{"formula": "epsilon1-Cu3Ge", "xc": "PBEsol", "density of states N(E) averaged over approximately E_F ± 0.4 eV [states/eV per atom]": 0.271}
{"formula": "MoWB2O8", "sg": "P-4", "case": "2 + 2 superlattice", "xc": "PBEsol", "density of states N(E) averaged over approximately E_F ± 0.4 eV [states/eV per atom]": 0.321, "near-E_F spin polarization [%]": 5.41, "highest spin magnetic moment among all atomic sites [μ_B]": 0.376}
{"formula": "Zr3GaC", "sg": "Cmcm", "xc": "PBEsol", "density of states N(E) averaged over approximately E_F ± 0.4 eV [states/eV per atom]": 0.686}
{"formula": "Pd2AlSn", "sg": "P21/c", "case": "2 + 2 superlattice", "xc": "HSE06", "density of states N(E) averaged over approximately E_F ± 0.4 eV [states/eV per atom]": 0.229}